monoclinic Ta$_2$SrS$_5$O (Cm, monoclinic) by PBEsol (remark: doubtful: the cell and its end members may not have kept one structure) → SrTa$_2$O$_6$–SrTa$_2$S$_6$ mixing energy (P$\bar{3}$1m endmembers as reference) -13.53 meV/atom
SrTa2S4O2 (C2) by HSE06 (remark: doubtful: the cell and its end members may not have kept one structure) → SrTa$_2$O$_6$–SrTa$_2$S$_6$ mixing energy (P$\bar{3}$1m endmembers as reference) 0.286 meV/atom